tetragonal MgNi2O4 (No. 141); r2SCAN+U; formation energy -1.56 eV per atom
Cd(OH)2 (P-3m1); r2SCAN+rVV10; formation energy -1.19 eV per atom; vs measured: formation enthalpy = -561 kJ/mol, or -1.16 eV/atom (hexagonal, 298 K)
trigonal NaVMoCl6 (No. 149); r2SCAN+U+rVV10; formation energy -1.52 eV per atom
trigonal LiTlAs2O6 (No. 147); r2SCAN+rVV10; formation energy -1.53 eV per atom